formula & symmetry & system & theory & result \\
\hline
As2In4NP & Cm & +2.4% equibiaxial strain in (001), other strain components zero & PBEsol & mean distance to the nearest neighbour 2.415 Å; shortest distance from As to its first shell of neighbours 2.590 Å; longest distance from As to its first shell of neighbours 2.717 Å \\
Al2CaSi2 & P-3m1 & in the SrAl2Si2 lattice & r2SCAN & mean distance to the nearest neighbour 2.658 Å; mean distance from the Ca site to its 6 nearest neighbours 3.154 Å \\
SSe3Ti2 & - & two-dimensional structure & PBEsol & mean distance to the nearest neighbour 2.469 Å; height between the outermost atoms 3.266 Å; lattice constant a 3.394 Å; lattice constant b 5.876 Å; mean distance from the Ti site to its 6 nearest neighbours 2.522 Å \\
NbTe2 & - & two-dimensional structure & PBEsol & mean distance to the nearest neighbour 2.784 Å; height between the outermost atoms 3.731 Å; lattice constant a 3.579 Å; mean distance from the Nb site to its 6 nearest neighbours 2.784 Å \\
Ga2HgS4 & Ama2 & +2.4% equibiaxial strain in (001), other strain components zero & r2SCAN & mean distance to the nearest neighbour 2.321 Å; shortest distance from S to its first shell of neighbours 2.228 Å; longest distance from S to its first shell of neighbours 2.588 Å \\
rocksalt NTi & Fm-3m & sheared by +4.5% between the [001] and [110] axes & PBE & mean distance to the nearest neighbour 2.124 Å; shortest distance from Ti to its first shell of neighbours 2.124 Å; longest distance from Ti to its first shell of neighbours 2.124 Å \\
GeHfO8SiZr & I-4m2 & +3.6% equibiaxial strain in (001), other strain components zero & PBE & mean distance to the nearest neighbour 1.809 Å; shortest distance from O to its first shell of neighbours 1.666 Å; longest distance from O to its first shell of neighbours 1.782 Å \\
AlGaMg14 & Amm2 & sheared by +1.5% between the [100] and [001] axes & PBEsol & mean distance to the nearest neighbour 3.053 Å; shortest distance from Ga to its first shell of neighbours 3.012 Å; longest distance from Ga to its first shell of neighbours 3.175 Å \\